First-principles data

compound & space group & case & functional & result \\
\hline
tetragonal MoNi$_{2}$Ru$_{2}$ & I4mm & (110) slab, film 5.5 angstroms in thickness & GGA-PBEsol & surface energy σ 2.89 J/m2 \\
tetragonal BaGe$_{2}$Rh$_{2}$ & I4/mmm & arsenic substitutional on germanium (As$_{\mathrm{Ge}}$), As doping level: 25% & PBEsol+DMFT & largest persistent d-electron local moment in the paramagnet 0.014 μB; largest instantaneous d-shell moment m$_{inst}$ 1.179 μB \\
monoclinic HfSe$_{6}$TaTi & Cm & 2D slab, layer number N = 1 & optB88-vdW & density of states within about 0.2 eV of the Fermi energy 0.431 states/eV per atom \\
orthorhombic Ga$_{3}$Lu$_{5}$O & Fmmm & neutral vacant gallium site (Va$_{\mathrm{Ga}}$) (14-fold site), cell size N$_{atoms}$ = 36 & HSE & density of states within about 0.4 eV of the Fermi energy 0.470 states/eV per atom \\